Simulation summary

Compound & Symmetry & Case & Method & Remark & Electron work function [eV] \\
\hline
ordered MnP$_{0.5}$As$_{0.5}$ & Pmc2$_{1}$, orthorhombic & (010)-oriented surface, 17.7-Å-thick slab & AM05 & - & 3.4 \\
monoclinic CoSb2 & P21/c & (001) surface, 5.8 Å film & DFT-PBEsol & - & 4.3 \\
Pd4GeSi & C2/m & (100) surface, 9.9 Å film & DFT-PBEsol & - & 4.6 \\
Nb$_{2}$PdS$_{5}$Se & - & sheet & DFT-PBEsol & doubtful & 5.5 \\
O$_{4}$TiW & Cmmm, orthorhombic & (010)-oriented surface, 10.4-Å-thick slab & vdW-DF-C09 & - & 4.6 \\
Sb & - & (0001) film, about 15 Å thick, with Sn for the outermost Sb & DFT (LDA) & - & 4.8 \\
TaSnS3Se & Pm & sheet, 1 layer & LDA+SOC & doubtful & 5.6 \\
InSbTe$_{3}$ & - & sheet & DFT-PBE & doubtful & 5.0 \\
NiPtSi$_{2}$ & P4mm, tetragonal & (110)-oriented surface, 9.2-Å-thick slab & DFT-PBE & - & 4.9 \\
MoAl2 & Cmmm & (010) surface, 18.2 Å film & DFT (LDA) & - & 4.6 \\
HfS2 & - & neutral Hf vacancy in a sheet, 36-atom cell & DFT-PBE & - & 6.6 \\
vanadium(III) oxychloride & Pmmn, orthorhombic & sheet, layer count 1 & PBE+D3(BJ) & - & 5.2 \\